amorphous Si3N4 (NH2: 4.3 nm⁻², NH: 4.3 nm⁻²), Cl atom (bonded to 3 F, and to N of the surface) of intact adsorbed ClF3, coverage = 0.86/nm2
functional: HSE06 ΔSCF on r²SCAN+rVV10 geometries
remark: its lab check passed, but had no case like this; one small patch, and a learned potential made the glass; the surface is metastable, as it has a lower form; at best metastable, as a reacted form is lower; less sure, as electrons probably drifted into a level that the hole pulls down
Cl 2p3/2 XPS binding energy referred to the vacuum level of the surface before adsorption and calibrated to a single measured peak: 207.68 eV

gas-phase dissociation Ge(tBu)Cl3 → Ge(tBu)Cl2 + Cl
functional: r²SCAN-D4//ωB97X-D3(BJ)
remark: not checked against measurements
bond dissociation energy at 0 K: 3.92 eV

neutral Co atom interacting with a neutral Kr atom in vacuum, CM-frame energies, classical scattering off the repulsive wall of the lowest electronic state found
functional: scalar-relativistic LDA
remark: not checked against measurements
σ_m at 100 eV: 3.70 Å²
σ_m at 300 eV: 2.34 Å²
σ_m at 1000 eV: 1.30 Å²
σ_m at 3000 eV: 0.661 Å²

amorphous phase of In-Ga-Zn-O with 3:1:1 cation stoichiometry, Ga atom (bonded to 5 O; 3.38 Å from the defect) at interstitial H (charge -1; as a hydroxyl; nearest metals Ga at 2.5 Å, In at 2.7 Å, In at 3.0 Å, In at 3.0 Å and In at 3.3 Å)
functional: r2SCAN
remark: not checked against measurements; a learned potential made the glass; it may ionize in a larger cell; metals trap two of the electrons, and in HSE06 such forms are almost never as stable as charge +1; includes a lasting rearrangement of the glass; without the cell's charged background, about 0.2 eV higher per unit of positive charge; with the core hole its sign may differ
Ga 1s XPS binding energy shift (initial-state approximation) referenced to the mean of all Ga sites in the defect-free film: 0.18 eV
ΔE_B(Ga 1s, initial state) with respect to the same site in the defect-free cell: 0.09 eV

initially bare bixbyite In2O3(111), after adsorbing 4.5 H per nm², removal of one surface atom as H2O(g), 1.78 nm² cell
functional: rev-vdW-DF2//r²SCAN+rVV10
remark: not checked against measurements; a rebuilt layer, which a real surface needn't reach; an upper bound; electrons probably enter the slab's conduction band, so it's sensitive to the cell and method
E_rem, lowest value among the sites found, any ligands sourced from the surface: 1.07 eV

single Cu adatom on the Cu_0.75Mg_0.25 surface alloy on Cu(111) (alloyed in the top layer only)
functional: RPBE
remark: the same calculation in r2SCAN+rVV10 missed its lab check on metal adatoms; the added element's arrangement is assumed
E_ads (vs. isolated atom, negative = bound): -2.569 eV

amorphous SiO2 with 4.1 OH per nm², band of the Si-O stretch of OH bonded to Si (mixed with the motion of the slab's own bonds; 3 modes per cell) at the reacting site before the step O-H* + SiMe3Cl → O-SiMe3* + HCl, 1.5 nm² cell
functional: r²SCAN+rVV10
remark: such values missed their lab check in r2SCAN+rVV10; one small patch, and a learned potential made the glass
harmonic wave number of the lowest-energy mode in the band: 933 cm-1
harmonic wavenumber of the highest mode in the band: 978 cm-1
harmonic vibrational frequency for an electric field normal to the surface: 965 cm-1
harmonic wavenumber ν̃ probed by an in-plane electric field: 946 cm-1

an NbOI2-type monolayer of NbOI2, relaxed from a polar start
functional: PBEsol
remark: not checked against measurements
VBM energy with the top-side vacuum level set to zero: -5.231 eV
vacuum-aligned CBM (top-side vacuum reference): -4.571 eV

amorphous phase of In-Ga-Zn-O with 4:1:1 cation stoichiometry, O atom (bonded to 2 In and 1 Ga at 1.93 to 2.14 Å), pristine, quenched model 1
functional: HSE06 on r²SCAN geometries
remark: such values missed their lab check; a learned potential made the glass
¹⁷O C_Q: -3.86 MHz

CH3CH(CH3)N(a) → CH3C(CH3)N(a) + H(a) on the Ni(111) facet
functional: harmonic transition-state theory on RPBE//rev-vdW-DF2
log10 k_f(200 °C) in s⁻¹: 4.6
log10 k_f(300 °C) in s⁻¹: 6.1
log10 k_f(400 °C) in s⁻¹: 7.2
base-10 logarithm of the per-site reverse rate constant in s⁻¹ at 300 °C and unit coverages: 5.2

wurtzite-type Al0.67Sc0.33N(0001) capacitor with Ti-terminated TiN(111) electrodes at zero bias, 16 cation layers thick, ordered alloy with minority cations in zigzag chains, rock-salt TiN strained to match the film, abrupt interfaces, single domain
functional: r²SCAN+rVV10
remark: not checked against measurements; the electrode is strained by up to 5.6%
out-of-plane polarization ratio P_mid-film/P_bulk: 103 %

NiO(100), initially unterminated, after 0.7 O/nm² were exchanged for 2 Cl each, lateral cell area of 1.38 nm²
functional: r²SCAN+rVV10
avg. Bader partial charge, added Cl on 4 Ni: -0.64 e
average Cl–Ni bond length of added Cl bonded to 4 Ni: 2.416 Å